Calculated properties

C [R-3], (10-11) surface, 7.1 Å film, hydrogen-capped | GGA-PBEsol | E_vac − E_VBM: 4.12 eV
KMgBi [P4/nmm], (100) surface, 4.9 Å film | BLYP | E_vac − E_VBM: 2.44 eV
WMoS4 [Cm], sheet, 2 layers | r2SCAN+D3(BJ) (remark: doubtful) | E_vac − E_VBM: 5.52 eV
wurtzite MgTe, (10-10) face, 16.0 Å film | LDA | E_vac − E_VBM: 6.02 eV
SnSb2Te4, nanosheet | GGA-PBE | E_vac − E_VBM: 4.97 eV
double perovskite MoZnBa2O6, (110) face, 11.6 Å film | r²SCAN | E_vac − E_VBM: 5.69 eV
In2O3 [C2/m, No. 12], (001) face, 13.2 Å film | vdW-DF2 | E_vac − E_VBM: 6.77 eV [measured: In2O3 (Ia-3): ionisation energy = 8.15 eV]
NbTaAsP [Imm2, No. 44], (010) face, 3.4 Å film | GGA-PBEsol | E_vac − E_VBM: 4.92 eV